PBEsol + Boltzmann transport with a constant mean free path run on BaGe (Cmcm), r2SCAN structure, axes c < a < b (remark: the same calculation in r2SCAN missed its lab check; the mean Hall coefficient's sign depends on the scattering that is assumed; so anisotropic that a polycrystal's value can lie far from the mean) finished: apparent carrier concentration from the magnitude of the mean Hall coefficient at 295 K = 0.348 ×10²² cm⁻³, μH/λ at 295 K (mean free path λ in nm) = 3.37 cm²/(V s)
PBEsol + Boltzmann transport with a constant mean free path run on YIr3 (R-3m), r2SCAN structure (remark: the same calculation in r2SCAN missed its lab check) finished: apparent carrier concentration from the magnitude of the mean Hall coefficient at 295 K = 7.38 ×10²² cm⁻³, μH/λ at 295 K (mean free path λ in nm) = 0.598 cm²/(V s)
HSE06 + Boltzmann transport with a constant mean free path run on Ga8Ag3Y3 (Immm), structure optimized with r2SCAN, axes chosen so that c > b > a (remark: the same calculation in r2SCAN missed its lab check) finished: apparent carrier concentration from the magnitude of the mean Hall coefficient at 295 K = 0.476 ×10²² cm⁻³, μH/λ at 295 K (mean free path λ in nm) = 3.82 cm²/(V s)
r2SCAN + Boltzmann transport with a constant mean free path run on AgMgLa (P-62m), relaxed using the r2SCAN functional (remark: this method missed its lab check) finished: apparent carrier concentration from the magnitude of the mean Hall coefficient at 295 K = 3.12 ×10²² cm⁻³, μH/λ at 295 K (mean free path λ in nm) = 1.22 cm²/(V s)
LAK + Boltzmann transport with a constant mean free path run on Al3AuLa (I4mm), relaxed using the r2SCAN functional (remark: the same calculation in r2SCAN missed its lab check) finished: apparent carrier concentration from the magnitude of the mean Hall coefficient at 295 K = 1.66 ×10²² cm⁻³, μH/λ at 295 K (mean free path λ in nm) = 1.66 cm²/(V s)
HSE06 + Boltzmann transport with a constant mean free path run on NiWP (P-62m), relaxed using the r2SCAN functional (remark: the same calculation in r2SCAN missed its lab check) finished: apparent carrier concentration from the magnitude of the mean Hall coefficient at 295 K = 1.44 ×10²² cm⁻³, μH/λ at 295 K (mean free path λ in nm) = 2.63 cm²/(V s)
HSE06 + Boltzmann transport with a constant mean free path run on AlTi3C (Pm-3m), relaxed using the r2SCAN functional (remark: the same calculation in r2SCAN missed its lab check; the lattice has imaginary phonons at 295 K in one or more functionals) finished: apparent carrier concentration from the magnitude of the mean Hall coefficient at 295 K = 2.60 ×10²² cm⁻³, μH/λ at 295 K (mean free path λ in nm) = 1.44 cm²/(V s)
r2SCAN with spin–orbit coupling + Boltzmann transport with a constant mean free path run on HgZr3 (Pm-3n), relaxed using the r2SCAN functional (remark: the same calculation in r2SCAN missed its lab check) finished: apparent carrier concentration from the magnitude of the mean Hall coefficient at 295 K = 2.25 ×10²² cm⁻³, μH/λ at 295 K (mean free path λ in nm) = 1.66 cm²/(V s)